DFT results

Crystal, Symmetry, Case, Functional, Result
filled skutterudite BaRu₄Sb₁₂, -, "Co substitutional on Ru (Co_Ru), site fraction 1/8", PBEsol+DMFT, largest local d moment surviving at long times in the paramagnet 0.111 μB; largest instantaneous d-shell magnetic moment 1.382 μB
Co-Cu-Ag-Al compound Co₂Cu₄AgAl, Pmm2, -, GGA-PBEsol, ΔH_f 0.1 eV/atom